Compound; Symmetry; Method; Remark; Bulk modulus [GPa]
SrCu2Se4; I41/a; MACE-MPA-0 (machine-learned potential); -; 43
Mg3Cu2Zn2P4; P-3m1; PET-MAD-S 1.6 (machine-learned potential); -; 85
Fe3Ni5; R-3m; GGA-PBEsol; -; 211
FeNiSi; P63/mmc; PET-OMat-S (machine-learned potential); -; 184
Sc3HfZn4; P4/mmm; HSE06 hybrid DFT; -; 87
Rb4OsO4; C2/m; MACE-MPA-0+D3(BJ) (machine-learned potential); -; 31
Na2PdNiH6; P-3m1; r2SCAN meta-GGA; -; 37
Y2Ni2O7; Fd-3m; HISS; -; 233
Ac2OH4; R-3m; GGA-PBEsol; -; 83
La2PdPtIn2N2; P21/m; PET-OMat-S (machine-learned potential); -; 76
Ga4N2PSb; Amm2; PET-MAD-S 1.6 (machine-learned potential); -; 96
Mg4Pd3Cu; Cmcm; PET-MAD-S 1.6 (machine-learned potential); -; 86
KBiF6; R-3; HISS; -; 12
SrTe3; P-421m; SevenNet-0 (machine-learned potential); doubtful; 29
Ca3Mg2Li2P4; P-3m1; GGA-PBEsol; -; 56
tetragonal V5Si3; -; r2SCAN meta-GGA; -; 208